Simulation summary

monoclinic La₂Pd₂Au₃ in #12
functional: LDA
calculated VBM–CBM gap: 0.0 eV

IrSi4O10 in P4/ncc, on the lattice of CoSi4O10
functional: HSE06+D3
calculated VBM–CBM gap: 2.7 eV

rhombohedral Pb₂SnCdTe₄ in #160, R3m ordering, 30% unlike pairs
functional: MS-B86bl
remark: doubtful: it includes the strain energy of another functional's geometry
ΔE_f: -0.3 eV/atom

C6H6AlIO2 in P-1, at 1 GPa
functional: r2SCANh
calculated min. direct gap: 3.935 eV